Task: estimate the GGA-PBEsol result for YTeH [No. 187] (remark: without LO-TO splitting).
Answer: highest phonon wavenumber at q = 0 (without LO–TO splitting) 908 1/cm